First-principles data

According to r²SCAN, NiZnGe (P4/nmm) has a mean imaginary part of the interband dielectric function from 800 to 2500 nm of 24.